Computed values

## rhombohedral KBaIn2Nb4O12 in #166
r2SCAN results
formation energy per atom: -2.57 eV per atom

## HfSiSe in P4/nmm
r2SCAN results
formation energy per atom: -1.10 eV per atom